{"compound": "NiAs-type PtSn", "space_group": "P63/mmc", "method": "HSE", "remark": "without LO-TO splitting", "maximum zone-center phonon frequency (no LO-TO splitting) [1/cm]": 192}